First-principles data

formula & space group & case & functional & remark & result \\
\hline
monoclinic HfO$_2$ & - & iridium in an interstitial position, spin-1/2 center with charge 0 and roughly C1 symmetry & r2SCAN on HSE06 geometries & this charge is never the stable one & total hafnium spin population 0.09 electrons; total iridium spin population 0.55 electrons; total oxygen spin population 0.36 electrons \\
HfZrO$_4$ & Pc, No. 7 & manganese substituting for hafnium, polar o-phase, layer-ordered Hf/Zr (alternating (001) planes), q = -1, S = 2 state, quasi-C1 symmetry & r2SCAN on HSE06 geometries & - & total hafnium spin population 0.01 electrons; total manganese spin population 3.81 electrons; total oxygen spin population 0.15 electrons; total zirconium spin population 0.03 electrons \\